First-principles data

## clean molybdenum (110) surface, inhibitor layer of (dimethylamino)trimethylsilane (bound by SiMe3(NMe2) → SiC5H14N* + ½ H2), 1.54 nm² cell, 0.7 molecules per nm²
r2SCAN+rVV10 results
vdW surface coverage fraction: 0.28
diameter of the widest gap between adsorbed molecules: 7.6 Å
average adsorbate height above the surface (to the top atom of each molecule): 5.4 Å